Cu (space group Fm-3m), solute Pt on the (111) surface, unreconstructed, with the B step (close-packed, with a triangular microfacet), on the vicinal (332) surface with terraces 11.7 Å wide, one Pt per 7.6 Å of step, with Pt as an adatom on the terrace, in an hcp hollow
functional: DFT (PBEsol)
height relative to the unrelaxed terrace: 1.82 Å
closest Pt-Cu contact: 2.40 Å

cubic iridium (space group Fm$\bar{3}$m), aluminum as a solute on the (111) face, Al adsorbed at a threefold hcp site on the terrace, one every 8.1 Å along the step direction, unreconstructed (332) vicinal with 12.5 Å wide terraces and close-packed type-B steps (triangular microfacets)
functional: DFT (PBEsol)
height relative to the unrelaxed terrace: 1.78 Å
closest Al-Ir contact: 2.45 Å